Simulation summary

crystal; symmetry; method; result; measured
FeB-type LaSi; -; derived from the RPA on the volume (on r2SCAN's orbitals); density by the RPA 5.46 g/cm³; density = 5.386 g/cm³ (orthorhombic, X-ray density)
rhombohedral perovskite BiAlO3; -; HSE06 hybrid DFT; "calculated least direct gap 4.08 eV; calculated band gap with spin-orbit coupling 3.61 eV"; -
Na2Cu2Si4O11·2H2O; P-1, triclinic; r2SCAN+rVV10; calculated band gap 1.96 eV; -
HfZr3C2; P-3m1, trigonal; GGA-PBEsol; magnetic moment 0.00 μB per atom; -